Formula  System  Method  Remark  Enthalpy change from the free reactants at 298 K [kJ mol⁻¹]
product complex for the gas-phase ligand-exchange reaction NbHCl₄ + AlH₃ → NbH₂Cl₃ + AlH₂Cl  S = 0  PBE0-D3(BJ)//ωB97X-D3(BJ)  not checked against measurements  -165.5
an intermediate of the gas-phase ligand exchange RuHCl(CO)3 + AlH3 → RuH2(CO)3 + AlH2Cl  singlet, with both the old and the new bonds  ωB97M-V//ωB97X-D3(BJ)  not checked against measurements  -228.9
the reactant complex of the gas-phase abstraction Sc(Me-amd)Cp2 + H → Sc(CH3NC(CH3)NCH2)Cp2 + H2  doublet; Me-amd: N,N'-dimethylacetamidinate  PW6B95-D3(BJ)//ωB97X-D3(BJ)  not checked against measurements  0.2
encounter complex of PtCl₂(CO)₂ and HF en route to the oxidative-addition product PtHCl₂F(CO)₂ in the gas phase  S = 0  PBE0-D3(BJ)//ωB97X-D3(BJ)  not checked against measurements  -25.2
an intermediate of the gas-phase oxidative addition IrCl3 + SiH2Cl2 → Ir(SiH2Cl)Cl4  triplet, with both the old and the new bonds, off the path  PW6B95-D3(BJ)//ωB97X-D3(BJ)  not checked against measurements; strong spin-orbit coupling is left out  -41.1
intermediate of the gas-phase silylation Ni(CH2CHCH2)Cp + Si2Cl6 → Ni(SiCl3)Cp + SiCl3CH2CHCH2  spin singlet, Ni-C retained and Ni-Si formed, other reacting bonds absent  r²SCAN-D4//ωB97X-D3(BJ)  not checked against measurements  -37.8
the reactant complex of the gas-phase abstraction Pt(CH3)2(cod) + F → Pt(CH2)(CH3)(cod) + HF  doublet; cod: 1,5-cyclooctadiene  r²SCAN-D4//ωB97X-D3(BJ)  not checked against measurements  -219.0
the product complex of the gas-phase protolysis Ir(MeCp)(cod) + N2H4 → Ir(NH2NH)(cod) + MeCpH  singlet; MeCpH: 1-methylcyclopentadiene, cod: 1,5-cyclooctadiene  PW6B95-D3(BJ)//ωB97X-D3(BJ)  not checked against measurements  89.2
intermediate in the gas-phase ligand metathesis W(CH₃)F₅ + Al(CH₃)₃ → W(CH₃)₂F₄ + Al(CH₃)₂F  singlet spin state, old bonds retained alongside the new  PBE0-D3(BJ)//ωB97X-D3(BJ)  not checked against measurements  -81.3
the product complex of the gas-phase ligand exchange ZrCl4 + In(CH3)3 → Zr(CH3)Cl3 + In(CH3)2Cl  singlet  PW6B95-D3(BJ)//ωB97X-D3(BJ)  not checked against measurements  -69.7
reactant complex of the gas-phase oxidative addition Ru(PhEt) + SiHCl3 → RuH(SiCl3)(PhEt)  triplet; PhEt: ethylbenzene  PBE0-D3(BJ)//ωB97X-D3(BJ) (ωB97X-V for some structures)  not checked against measurements  -19.7
encounter complex for gas-phase conversion of Ti(C₂H₅)₂F₂ and Zn(C₂H₅)₂ into Ti(C₂H₅)₃F and Zn(C₂H₅)F by ligand exchange  S = 0  PBE0-D3(BJ)//ωB97X-D3(BJ)  not checked against measurements  -18.4
gas-phase adduct of Sn(CH₃O)Cl₃ with CH₃OH preceding protonolysis to Sn(CH₃O)₂Cl₂ and HCl  S = 0  r²SCAN-D4//ωB97X-D3(BJ)  not checked against measurements  -52.1
intermediate of the gas-phase oxidative addition TaHCp2 + GeH4 → TaH2(GeH3)Cp2  spin triplet, original bonds retained alongside the new ones  r²SCAN-D4//ωB97X-D3(BJ)  not checked against measurements; strong spin-orbit coupling is left out  70.9
the reactant complex of the gas-phase abstraction Sc(Me-amd)Cp2 + OH → Sc(CH3NC(CH3)NCH2)Cp2 + H2O  doublet; Me-amd: N,N'-dimethylacetamidinate  PBE0-D3(BJ)//ωB97X-D3(BJ)  not checked against measurements  -131.7
reactant complex of the gas-phase abstraction Rh(EtCp)(CO)2 + CH3 → Rh(cyclo[C(CH2CH2)CHCHCHCH])(CO)2 + CH4  doublet spin state  PW6B95-D3(BJ)//ωB97X-D3(BJ)  not checked against measurements  -3.2
intermediate of the gas-phase ligand exchange Co(EtCp)2 + AlH3 → CoH(EtCp) + AlH2(EtCp)  doublet, with both the old and the new bonds  PBE0-D3(BJ)//ωB97X-D3(BJ)  not checked against measurements  -74.4
the product complex of the gas-phase protolysis RuCp2 + HBr → RuCpBr + CpH  singlet  r²SCAN-D4//ωB97X-D3(BJ)  not checked against measurements  14.0
gas-phase adduct of TaFI₄ with HF preceding protonolysis to TaF₂I₃ and HI  S = 0  PBE0-D3(BJ)//ωB97X-D3(BJ)  not checked against measurements  -19.7
the product complex of the gas-phase ligand exchange Nb((CH3)3CN)(N(CH3)2)3 + Al(CH3)2Cl → Nb((CH3)3CN)(N(CH3)2)2Cl + Al(N(CH3)2)(CH3)2  singlet  PW6B95-D3(BJ)//ωB97X-D3(BJ)  not checked against measurements  -199.6
encounter complex for gas-phase conversion of NbH₂Cl₃ and AlH₃ into NbH₃Cl₂ and AlH₂Cl by ligand exchange  S = 0  PW6B95-D3(BJ)//ωB97X-D3(BJ)  not checked against measurements  -143.1
the reactant complex of the gas-phase protolysis Al(CH3CH(CH3)O)(CH3)2 + PH3 → Al(CH3CH(CH3)O)(CH3)(PH2) + CH4  singlet  PBE0-D3(BJ)//ωB97X-D3(BJ)  not checked against measurements  -42.3
RC for the gas-phase protolysis Zr(N(CH₃)₂)4 + HCOOH → Zr(N(CH₃)₂)3(HCOO) + HN(CH₃)₂  S = 0  PBE0-D3(BJ)//ωB97X-D3(BJ)  not checked against measurements  -49.5
product complex for the gas-phase ligand-exchange reaction ReCl₅ + BH₃ → ReHCl₄ + BH₂Cl  S = 1  PBE0-D3(BJ)//ωB97X-D3(BJ)  not checked against measurements; strong spin-orbit coupling is left out  -122.8